nickel monoaluminide in Pm3̄m, freestanding 3-nm-thick (100)-oriented thin film, 21 atomic layers, symmetric Al termination
functional: r²SCAN
remark: not checked against measurements
excess energy with respect to bulk at 0 K with metallic aluminum as the reference for surplus atoms: 0.072 eV/atom
E_excess/A_nominal at 0 K (surplus atoms vs. metallic Al): 1.49 J/m²

gas-phase dissociative ionization e⁻ + Zr(NCO)(OMe)3 → Zr(OMe)3⁺ + NCO + 2 e⁻
functional: B2GP-PLYP-D3(BJ)//ωB97X-D3(BJ)
remark: not checked against measurements
thermodynamic threshold energy at 0 K: 11.23 eV

an isolated pair of neutral Na and Cr atoms, lowest electronic state found, spin-unrestricted
functional: scalar-relativistic r²SCAN
⟨S²⟩ at 1 Å: 3.81
⟨S²⟩ at 1.1 Å: 3.81
⟨S²⟩ at 1.2 Å: 8.83
⟨S²⟩ at 1.3 Å: 8.87
⟨S²⟩ at 1.4 Å: 8.90
⟨S²⟩ at 1.5 Å: 8.92

cubic SrTiO3 in Pm-3m, Hf on Ti's site
functional: DD-RSH-CAM
remark: this charge state isn't settled
d_min(Hf–O), q = +2: 1.94 Å
Hf dopant offset from the lattice site at q = +2: 0.21 Å
d_min(Hf–O), q = +1: 2.04 Å
Hf dopant offset from the lattice site at q = +1: 0.03 Å
d_min(Hf–O), q = 0: 2.04 Å
Hf dopant offset from the lattice site at q = 0: 0.00 Å

amorphous Si₃N₄ surface with 4.3 NH₂ nm⁻² and 4.3 NH nm⁻², tricarbonyl(trimethylenemethane)ruthenium adsorbed on a full inhibitor layer of trichloro(propyl)silane (bound by Si(nPr)Cl3 + H* → SiC3H7Cl2* + HCl; 2.6 per nm²), less one molecule per cell,, A = 1.16 nm² per cell
functional: rev-vdW-DF2//r²SCAN+rVV10
remark: not checked against measurements; one patch of a glass that a learned potential made; the slab has a lower form
adsorption energy of the intact molecule, negative when bound: -0.44 eV

a regular Si-Si bond with added H near the interface of SiO2 on Si(001) (model 3), 1.6 Å into the Si from interface 1
functional: r²SCAN
remark: one site in one model; the passivant doesn't stay bonded at the defect; the defect moves or rebonds away from this site; not checked against measurements
energy required to move the bound H to an interstitial site 8.3 Å into the Si when the Fermi level lies at mid-gap of Si: 1.00 eV
binding energy with respect to the hydrogen interstitial 8.3 Å deep in the silicon (positive when bound) for a Fermi level at the silicon conduction band edge: 0.94 eV

AlH(CH3O) adsorbed on Al-terminated Al3Ta(110)
functional: optB88-vdW//rev-vdW-DF2
remark: the same calculation in rev-vdW-DF2 missed its lab check
reaction energy to form it from solid aluminum and gaseous CH₄, H₂O and H₂: -0.83 eV

BPSG oxide with atomic ratios B/Si = 3/14 and P/Si = 2/14 (simulation cell Si₂₈B₆P₄O₇₅), reaction P=O + H2O → P(OH)-OH of one molecule with one P=O bond, at one 1.45 Å P=O bond of the attacked PO4 unit, selected for low transition-state energy, the doubly bonded O bound to 1 P
functional: rev-vdW-DF2 on r²SCAN+rVV10 geometries
remark: the same calculation in r2SCAN+rVV10 missed its lab check on reaction energies; the glass is a bond-switching model
energy change on reaction, starting from the free gas and the gas-free glass (negative when favoured): 0.36 eV

amorphous mixed oxide of indium, gallium and zinc in the atomic proportions 2:2:1, metal atom (of those within 4 Å) whose 1s level changes most at interstitial H (charge +1)
functional: r²SCAN ΔSCF
remark: not checked against measurements; a learned potential made the glass; without the cell's charged background, about 0.2 eV higher per unit of positive charge; some sites include a lasting rearrangement of the glass
lowest shift in In 3d core-electron binding energy (ΔCEBE) among 11 indium sites, measured from the indium mean in the defect-free film: -0.19 eV
In 3d core-level shift (CLS) from the mean In 3d BE of the defect-free film, maximum across the 11 sites that are In: 0.69 eV
average In 3d binding energy shift of the 7 In atoms coordinated by 5 O, with respect to the In average in the defect-free film: 0.37 eV
average In 3d binding energy shift of the 4 In atoms coordinated by 6 O, with respect to the In average in the defect-free film: 0.03 eV
mean Zn 2p core-level binding-energy shift over 10 Zn sites (relative to the Zn mean in the defect-free film): 0.13 eV
lowest shift in Zn 2p core-electron binding energy (ΔCEBE) among 10 zinc sites, measured from the zinc mean in the defect-free film: -0.27 eV

low-density a-InGaZnO₄ (ρ = 5.24 g/cm³), O atom (neighbours Ga at 1.83 Å (which has 4 O), Zn at 2.03 Å (4 O), In at 2.10 Å (5 O)), quenched, defect-free, sample ID 1, 1 eV broadening applied, energy calibrant: measured ZnO peak
functional: r²SCAN with a full core hole
remark: not checked against measurements; a learned potential made the glass
O K-edge absorption cross section at the 1st of 3 peaks: 0.98 Mb
σ_abs at O K-edge peak 2 of 3: 0.82 Mb
O K-edge XANES intensity at the top of peak 3 of 3 (as a cross section): 0.43 Mb

gas-phase dissociative electron attachment e⁻ + HfF4(PMe3) → HfF3(PMe3) + F⁻
functional: B2GP-PLYP-D3(BJ)//ωB97X-D3(BJ)
remark: not checked against measurements
thermodynamic threshold energy at 0 K: 3.64 eV

diamond cubic silicon in Fd3̄m, Au_Si center, charge +1, spin 1, about Cs symmetry, nucleus: Si with 4 Si at 2.34 to 2.37 Å, 3.92 Å from the atom with the most spin
functional: HSE
remark: the ground state is unsure; the isotropic part lacks core polarization
²⁹Si principal hyperfine coupling constant (smallest in magnitude): -3.28 MHz
²⁹Si principal hyperfine coupling constant (intermediate in magnitude): -3.81 MHz
²⁹Si A-tensor eigenvalue of greatest magnitude: -9.52 MHz

Si₀.₇₅Ge₀.₂₅(110)/SiO₂ heterostructure with the Si₀.₇₅Ge₀.₂₅ epitaxially strained to Si, Si atom (bonded to 2 Si at 2.35 to 2.38 Å and 1 Ge at 2.39 Å; 2.1 Å from the defect's centre; 4.8 Å into the Si0.75Ge0.25 from the interface) at a Si vacancy (charge -2; 4.5 Å into the Si0.75Ge0.25 from the interface) in a stack
functional: PBEsol ΔSCF on HSE06 geometries
remark: atoms' shifts narrowly missed their lab check; one small model of the interface; the frozen core made Si's shifts 12% too large in test molecules
change in the same atom's Si 2p binding energy on introducing the defect: -0.96 eV
Si 2p initial-state shift referenced to the same atom without the defect: -0.71 eV
core-hole screening contribution to the Si 2p shift with respect to the same atom in the absence of the defect: -0.25 eV

combined attack of HF and H₃O⁺ on Si(OH)₃-OH with Si–O bond breaking in aqueous medium, reactants plus 3 explicit H2O, preformed etchant complex conc. 1 M, associative mechanism, alt. to lowest path found
functional: DLPNO-CCSD(T)/CBS//B3LYP-D4 plus ωB97M-V/SMD solvation
remark: this method missed its lab check
effective activation Gibbs energy at 25 °C (maximum rise above the lowest preceding minimum, reactants included): 69.9 kJ mol⁻¹

O-site N dopant in amorphous InGaZnO (In/Ga/Zn = 1/1/2), O site originally coordinated by two Ga (1.79, 1.85 Å) and one Zn (1.94 Å), Fermi level at the CBM, referenced to ½N₂ and ½O₂
functional: HISS
remark: a learned potential made the glass; not checked against measurements, and a related check on crystals missed; a single hole may be bound too weakly; one site in one model
defect formation energy E^f[X^q] for q = 0: 4.67 eV

Mo(110)-(2×1)-O (θ = 1/2, 3-fold hollow sites), Br atom (bonded to Hf, and to Mo of the surface) of intact adsorbed HfBr4, adsorption density 0.89 nm⁻²
functional: r²SCAN+rVV10
remark: partly dissociated, with a bond stretched by over 18%
Br–Hf bond length: 2.66 Å
length of the Br-Mo bond to the substrate: 2.73 Å
height z (z = 0 at the top heavy atom of the adsorbate-free surface): 1.6 Å